r²SCAN gives RuZn₃CaO₆ (R-3c) an average volume per atom of 12.1 Å3/atom. GGA-PBEsol gives Cu2CoGeO5 (C2/m) (remark: doubtful) an average volume per atom of 11.6 Å3/atom. PET-OMat-S (machine-learned potential) predicts that Ti₂CoGe₂ (P4/mbm) has an average volume per atom of 14.9 Å3/atom. PET-OMat-S (machine-learned potential) gives Au₈Nb₃Ta (Immm) an average volume per atom of 17.5 Å3/atom.